Simulation summary

At the DFT-LDA level, GaP [R-3m] (-1.5% biaxial strain in the (0001) plane) shows an elastic strain energy of 5.798 meV per atom and a mean in-plane stress σ$_∥$ (positive = tensile) of -3.131 GPa.

At the DFT (PBE) level, KPd$_2$O$_3$ [No. 166] ((0001) plane strained biaxially by -0.5%) shows an elastic strain energy of 0.475 meV per atom and a mean in-plane stress σ$_∥$ (positive = tensile) of -0.789 GPa.